{"formula": "LiNi₂Si", "sg": "Fm3̄m, no. 225", "case": "r2SCAN structure", "xc": "r2SCAN + Boltzmann transport with a constant mean free path", "remark": "this method missed its lab check; the bands' parts of the mean Hall coefficient nearly cancel, so unequal scattering could change even its sign", "apparent carrier density 1/(e·abs(⟨RH⟩)) at 295 K [×10²² cm⁻³]": 54.9, "Hall mobility per nm of mean free path at 295 K [cm²/(V s)]": 0.180}
{"formula": "Zr3Au2Al", "sg": "Fd-3m", "case": "r2SCAN structure", "xc": "LAK + Boltzmann transport with a constant mean free path", "remark": "the same calculation in r2SCAN missed its lab check", "apparent carrier density 1/(e·abs(⟨RH⟩)) at 295 K [×10²² cm⁻³]": 1.07, "Hall mobility per nm of mean free path at 295 K [cm²/(V s)]": 1.92}